Simulation summary

formula  symmetry  method  result
V3Mo4  R-3  r2SCAN  unscreened plasma energy of free electrons 7.19 eV; least unscreened plasma energy over polarisations 7.06 eV; lowest plasmon 11.22 eV; plasmonic quality −ε1/ε2 at 633 nm 0.05; sunlight absorbed by an opaque piece 33 %; daylight through a 10 nm film 15 %
Hf₃Al₂  P4₂/mnm  r2SCAN  unscreened plasma energy of free electrons 2.64 eV; least unscreened plasma energy over polarisations 2.21 eV; lowest plasmon 17.07 eV; plasmonic quality −ε1/ε2 at 633 nm 0.03; sunlight absorbed by an opaque piece 44 %; daylight through a 10 nm film 34 %
Y₂AgHg  Fm3̄m  r2SCAN  unscreened plasma energy of free electrons 4.34 eV; lowest plasmon 4.95 eV; width of clear window above plasmon 0.00 eV; sunlight absorbed by an opaque piece 47 %; daylight through a 10 nm film 39 %; mean interband ε2 from 800 to 2500 nm 22
TaV₅Ir₂  P4̄m2  r2SCAN  unscreened plasma energy of free electrons 3.86 eV; lowest plasmon 10.53 eV; plasmonic quality −ε1/ε2 at 633 nm 0.11; sunlight absorbed by an opaque piece 34 %; daylight through a 10 nm film 11 %; width of hyperbolic range 0.00 eV
TlBa₅I₄  I4/m  r²SCAN+rVV10  unscreened plasma energy of free electrons 1.83 eV; least unscreened plasma energy over polarisations 1.67 eV; lowest plasmon 7.83 eV; sunlight absorbed by an opaque piece 65 %; daylight through a 10 nm film 63 %; width of hyperbolic range 0.00 eV
Ti3Co2  P4/mmm  r2SCAN  unscreened plasma energy of free electrons 3.44 eV; least unscreened plasma energy over polarisations 2.68 eV; lowest plasmon 16.20 eV; sunlight absorbed by an opaque piece 46 %; daylight through a 10 nm film 22 %; width of hyperbolic range 0.00 eV
CsAmTe2  R-3m  r²SCAN+rVV10  unscreened plasma energy of free electrons 1.61 eV; least unscreened plasma energy over polarisations 0.55 eV; lowest plasmon 9.25 eV; sunlight absorbed by an opaque piece 79 %; daylight through a 10 nm film 72 %; width of hyperbolic range 0.22 eV
D019 MoCo₃  P6₃/mmc  r2SCAN  unscreened plasma energy of free electrons 2.43 eV; lowest plasmon 10.41 eV; sunlight absorbed by an opaque piece 33 %; daylight through a 10 nm film 8 %; mean interband ε2 from 800 to 2500 nm 62
Ca₃Ag₂Sn  P4/mmm  r2SCAN  unscreened plasma energy of free electrons 5.61 eV; least unscreened plasma energy over polarisations 4.12 eV; lowest plasmon 10.92 eV; plasmonic quality −ε1/ε2 at 633 nm 0.87; sunlight absorbed by an opaque piece 32 %; daylight through a 10 nm film 45 %
PtAu₂Zn₃  C2/c  r2SCAN  unscreened plasma energy of free electrons 6.78 eV; least unscreened plasma energy over polarisations 6.08 eV; plasmonic quality −ε1/ε2 at 633 nm 0.32; sunlight absorbed by an opaque piece 31 %; daylight through a 10 nm film 28 %; width of hyperbolic range 0.00 eV
Sr2Pt4InSb3  P-4m2  r2SCAN  unscreened plasma energy of free electrons 4.58 eV; least unscreened plasma energy over polarisations 3.75 eV; lowest plasmon 13.16 eV; plasmonic quality −ε1/ε2 at 633 nm 0.20; sunlight absorbed by an opaque piece 42 %; daylight through a 10 nm film 35 %
La₃Pt₂Ge₄  C2/m  r2SCAN  unscreened plasma energy of free electrons 2.90 eV; least unscreened plasma energy over polarisations 2.17 eV; lowest plasmon 13.74 eV; sunlight absorbed by an opaque piece 46 %; daylight through a 10 nm film 28 %; width of hyperbolic range 0.00 eV
Mg₅Rh₂Pd  Pbam  r2SCAN  unscreened plasma energy of free electrons 4.12 eV; least unscreened plasma energy over polarisations 3.66 eV; lowest plasmon 13.31 eV; plasmonic quality −ε1/ε2 at 633 nm 0.06; sunlight absorbed by an opaque piece 38 %; daylight through a 10 nm film 27 %
YVSn  P4/nmm  r2SCAN  unscreened plasma energy of free electrons 2.25 eV; lowest plasmon 14.76 eV; sunlight absorbed by an opaque piece 53 %; daylight through a 10 nm film 34 %; width of hyperbolic range 0.00 eV; mean interband ε2 from 800 to 2500 nm 21
V₇Al  Cmmm  r2SCAN  unscreened plasma energy of free electrons 3.09 eV; least unscreened plasma energy over polarisations 2.63 eV; lowest plasmon 16.96 eV; plasmonic quality −ε1/ε2 at 633 nm 0.07; sunlight absorbed by an opaque piece 37 %; daylight through a 10 nm film 21 %
Y₂Rh₅InAl₂  P4/mbm  r2SCAN  unscreened plasma energy of free electrons 3.53 eV; least unscreened plasma energy over polarisations 2.44 eV; lowest plasmon 13.26 eV; plasmonic quality −ε1/ε2 at 633 nm 0.26; sunlight absorbed by an opaque piece 43 %; daylight through a 10 nm film 29 %
Mg₄In₃Bi  Pmma  r2SCAN  unscreened plasma energy of free electrons 6.40 eV; least unscreened plasma energy over polarisations 5.88 eV; lowest plasmon 11.56 eV; plasmonic quality −ε1/ε2 at 633 nm 1.1; sunlight absorbed by an opaque piece 17 %; daylight through a 10 nm film 16 %
Y₃Ni₂Ge₇  Cmmm  r2SCAN  unscreened plasma energy of free electrons 4.03 eV; least unscreened plasma energy over polarisations 2.84 eV; lowest plasmon 16.18 eV; plasmonic quality −ε1/ε2 at 633 nm 0.32; sunlight absorbed by an opaque piece 37 %; daylight through a 10 nm film 21 %
Y₅Ga₂Sb  I4/mcm  r2SCAN  unscreened plasma energy of free electrons 2.18 eV; least unscreened plasma energy over polarisations 1.99 eV; lowest plasmon 13.76 eV; plasmonic quality −ε1/ε2 at 633 nm 0.09; sunlight absorbed by an opaque piece 50 %; daylight through a 10 nm film 37 %
Ni₉PdAl₂  P4/mmm  r2SCAN  unscreened plasma energy of free electrons 4.42 eV; least unscreened plasma energy over polarisations 3.94 eV; plasmonic quality −ε1/ε2 at 633 nm 0.50; sunlight absorbed by an opaque piece 31 %; daylight through a 10 nm film 22 %; width of hyperbolic range 0.00 eV
La₂Mg₃Pd₂  C2/m  r2SCAN  unscreened plasma energy of free electrons 3.41 eV; least unscreened plasma energy over polarisations 2.52 eV; lowest plasmon 10.70 eV; plasmonic quality −ε1/ε2 at 633 nm 0.43; sunlight absorbed by an opaque piece 38 %; daylight through a 10 nm film 28 %
SrLa₂Mg  P4mm  r2SCAN  unscreened plasma energy of free electrons 2.71 eV; lowest plasmon 9.37 eV; plasmonic quality −ε1/ε2 at 633 nm 0.63; sunlight absorbed by an opaque piece 34 %; daylight through a 10 nm film 31 %; width of hyperbolic range 0.00 eV
Sm5Ge3C  P63/mcm  r2SCAN  unscreened plasma energy of free electrons 1.69 eV; least unscreened plasma energy over polarisations 0.97 eV; lowest plasmon 14.46 eV; sunlight absorbed by an opaque piece 54 %; daylight through a 10 nm film 30 %; width of hyperbolic range 0.00 eV
Au₅Zn₄  P6₃/mcm  r2SCAN  unscreened plasma energy of free electrons 6.37 eV; plasmonic quality −ε1/ε2 at 633 nm 1.3; sunlight absorbed by an opaque piece 21 %; daylight through a 10 nm film 27 %; width of hyperbolic range 0.00 eV; mean interband ε2 from 800 to 2500 nm 49
Ba₂CdGa₇  P4̄m2  r2SCAN  unscreened plasma energy of free electrons 3.93 eV; least unscreened plasma energy over polarisations 2.68 eV; lowest plasmon 11.60 eV; plasmonic quality −ε1/ε2 at 633 nm 0.05; sunlight absorbed by an opaque piece 39 %; daylight through a 10 nm film 19 %
Sr10Si10O  Immm  r2SCAN  unscreened plasma energy of free electrons 1.65 eV; least unscreened plasma energy over polarisations 1.02 eV; lowest plasmon 12.46 eV; sunlight absorbed by an opaque piece 64 %; daylight through a 10 nm film 41 %; width of hyperbolic range 0.00 eV
MgCu₅  R32  r2SCAN  unscreened plasma energy of free electrons 7.62 eV; least unscreened plasma energy over polarisations 7.39 eV; lowest plasmon 12.57 eV; plasmonic quality −ε1/ε2 at 633 nm 1.6; sunlight absorbed by an opaque piece 21 %; daylight through a 10 nm film 35 %
Ca₆Pd₅Ag  Cmmm  r2SCAN  unscreened plasma energy of free electrons 4.43 eV; least unscreened plasma energy over polarisations 4.34 eV; lowest plasmon 9.66 eV; plasmonic quality −ε1/ε2 at 633 nm 1.8; sunlight absorbed by an opaque piece 30 %; daylight through a 10 nm film 50 %
Sc₂MgPt₂  Immm  r2SCAN  unscreened plasma energy of free electrons 4.28 eV; least unscreened plasma energy over polarisations 2.90 eV; lowest plasmon 12.00 eV; plasmonic quality −ε1/ε2 at 633 nm 0.13; sunlight absorbed by an opaque piece 44 %; daylight through a 10 nm film 35 %
Yb3P2S8  P-3m1  r²SCAN+rVV10  unscreened plasma energy of free electrons 0.71 eV; least unscreened plasma energy over polarisations 0.65 eV; lowest plasmon 17.49 eV; sunlight absorbed by an opaque piece 84 %; daylight through a 10 nm film 82 %; width of hyperbolic range 0.00 eV
Y₃Ir₂In  P4/mmm  r2SCAN  unscreened plasma energy of free electrons 4.47 eV; least unscreened plasma energy over polarisations 4.41 eV; lowest plasmon 11.45 eV; plasmonic quality −ε1/ε2 at 633 nm 0.22; sunlight absorbed by an opaque piece 42 %; daylight through a 10 nm film 34 %
TbCuAl  P6̄2m  r2SCAN  unscreened plasma energy of free electrons 3.59 eV; least unscreened plasma energy over polarisations 3.20 eV; lowest plasmon 14.36 eV; sunlight absorbed by an opaque piece 43 %; daylight through a 10 nm film 24 %; width of hyperbolic range 0.00 eV